Simulation summary

Formula & Symmetry & Case & Functional & Remark & Surface energy [J/m²] \\
\hline
Pb2Lu & I4/mmm & (101)-oriented surface, 14.5 Å film & PBEsol & - & 0.74 \\
Tl2YNaCl6 & R-3 & (11-20)-oriented surface, 11.3 Å film & PET-OMat-S (machine-learned potential) & - & 0.21 \\
Ru2MoNb3 & Cmmm & (100)-oriented surface, 8.9 Å film & r²SCAN & - & 2.56 \\
AlIn3N3P & P3m1 & (11-20)-oriented surface, 7.1 Å film & vdW-DF2 & doubtful: it includes the strain energy of another functional's geometry & 0.47 \\
TiNi & P2_1/m & (001)-oriented surface, 9.3 Å film & rMS-RPBEl & doubtful: it includes the strain energy of another functional's geometry & 1.81 \\
Sc2Pd2Ga & Immm & (100) surface, 8.5 Å film & r²SCAN & - & 1.55 \\
Pt3Sc2Mg2 & R-3m & (10-11)-oriented surface, 11.6 Å film & PBEsol & - & 1.54 \\
MoMn2B4 & Immm & (100) surface, 7.5 Å film & r²SCAN & doubtful: it includes the strain energy of another functional's geometry & 2.89 \\
Ti4Fe5Ga & P4/mmm & (110) surface, 6.2 Å film & r²SCAN & doubtful & 2.10 \\
ZrTiGe & I4/mmm & (001) surface, 22.3 Å film & HISS & doubtful: it includes the strain energy of another functional's geometry & 1.75 \\
VNbO5 & P4/nmm & (100)-oriented surface, 13.5 Å film & SevenNet-l3i5+D3(BJ) (machine-learned potential) & - & 0.73 \\
CeP2 & P21/c & (010) surface, 6.2 Å film & PBEsol & - & 0.89 \\
Al7Ti3 & C2/m & (110)-oriented surface, 15.0 Å film & MACE-MPA-0 (machine-learned potential) & - & 1.69 \\
L10 PtV & - & (110)-oriented surface, 17.0 Å film & r2SCAN+SOC & - & 2.84 \\
CaPt6B2 & P6/mmm & (10-11) surface, 14.4 Å film & r²SCAN & - & 1.75 \\
AlNb4B & P4/mcc & (101)-oriented surface, 7.7 Å film & r²SCAN & - & 2.65 \\
MnWTa2 & Fm-3m & (110)-oriented surface, 6.6 Å film & LDA & doubtful: it includes the strain energy of another functional's geometry & 3.56 \\
NbCu2 & I4/mmm & (101) surface, 10.5 Å film & optB86b-vdW & doubtful: it includes the strain energy of another functional's geometry & 2.24 \\
AlAu6Y & C2/m & (010)-oriented surface, 6.5 Å film & r²SCAN & - & 1.01 \\
Ga2Zn2SrBa2 & R-3m & (11-20)-oriented surface, 6.7 Å film & r²SCAN & - & 0.63 \\
Pt2NiCu3 & C2/m & (100) surface, 11.7 Å film & r²SCAN & - & 2.08 \\
cesium tetrafluoroarsenite (CsAsF4) & C2 & (100)-oriented surface, 19.0 Å film & r²SCAN & - & 0.10 \\
Ni2BaSi & R-3m & (11-20)-oriented surface, 12.0 Å film & HSE06 & doubtful: it includes the strain energy of another functional's geometry & 0.97 \\
W2NbTa & Fm-3m & (110)-oriented surface, 9.1 Å film & r²SCAN & - & 2.97 \\